Calculated properties

[hybrid DFT (HSE06)] ordered ZrS₀.₅Se₀.₇₅Te₀.₇₅ (space group P3m1): calculated smallest direct gap = 0.488 eV
[PET-OMat-S (machine-learned potential)] ordered CuS₀.₈Se₀.₂ (space group R3m): mean atomic volume = 18.2 Å^3/atom
[DFT (PBE)] α-gallium orthophosphate: ρ_calc = 3.353 g/cm3, ⟨d_NN⟩ = 1.598 Å, cell parameter a = 5.010 Å, unit-cell edge length c = 11.26 Å, average of the 4 shortest interatomic distances from the Ga site = 1.844 Å; vs observed: density 3.54 g/cm³ (trigonal (quartz form), X-ray density), a = 4.874, c = 11.033 Å (α-quartz structure, 173 K, diffraction)
[DFT (PBE)] Pb2ZrSnO6 (space group R3m): cell parameter a = 5.883 Å, unit-cell edge length c = 14.66 Å, ρ_calc = 8.166 g/cm3, ⟨d_NN⟩ = 2.137 Å
[WC] Cu₃Pt (space group Imm2): DOS near E_F (about ±0.2 eV) = 0.399 states/eV per atom, mean magnitude of the group velocity on the Fermi surface = 6.309 10⁵ m/s
[optB86b-vdW] Al₆N₅As (space group Cm): calculated band gap = 0.00 eV
[vdW-DF-C09] Al2Cu (space group P4/mmm): DOS near E_F (about ±0.2 eV) = 0.306 states/eV per atom, mean magnitude of the group velocity on the Fermi surface = 10.17 10⁵ m/s
[DFT (PBEsol)] Mg₃Se₂S (space group Cmc2₁): cell parameter a = 12.47 Å, b = 7.192 Å, unit-cell edge length c = 6.653 Å, ρ_calc = 2.926 g/cm3, ⟨d_NN⟩ = 2.488 Å, minimum distance from S to its nearest neighbors = 2.449 Å